Formula; Symmetry; Theory; Result
YIr2Ge2; I4/mmm; r²SCAN; states at Fermi level with spin-orbit coupling 0.34 per eV per atom
tetragonal Ga2Mg2Sn; P4/mbm, No. 127; r²SCAN; states at Fermi level with spin-orbit coupling 0.35 per eV per atom
tetragonal HfMg4Pd15; P4/mmm, No. 123; r²SCAN; states at Fermi level with spin-orbit coupling 0.79 per eV per atom
hexagonal Bi3PZr5; P6_3/mcm, No. 193; r²SCAN; states at Fermi level with spin-orbit coupling 0.72 per eV per atom
orthorhombic AsLa3Te2; Immm, No. 71; r2SCAN+rVV10; states at Fermi level with spin-orbit coupling 0.49 per eV per atom
trigonal ordered ZrTe1.5Se0.5; P-3m1, No. 164; r2SCAN+rVV10; states at Fermi level with spin-orbit coupling 0.17 per eV per atom
orthorhombic Pt2SiZr; Cmcm, No. 63; r²SCAN; "states at Fermi level with spin-orbit coupling 0.36 per eV per atom; cohesive energy with spin-orbit coupling 6.25 eV/atom"
Sc2Zr2SbAs; I4mm; r²SCAN; states at Fermi level with spin-orbit coupling 0.98 per eV per atom
rhombohedral Al2Au4SrZn; R-3m, No. 166; r²SCAN; states at Fermi level with spin-orbit coupling 0.34 per eV per atom
orthorhombic CsGeTe3Yb; Cmcm, No. 63; r2SCAN+rVV10; states at Fermi level with spin-orbit coupling 1.02 per eV per atom
Sr3Ir2Ge3; Cmcm; r²SCAN; states at Fermi level with spin-orbit coupling 0.49 per eV per atom
orthorhombic Mn2O5Ta; Cmcm, No. 63; r2SCAN+U; states at Fermi level with spin-orbit coupling 0.31 per eV per atom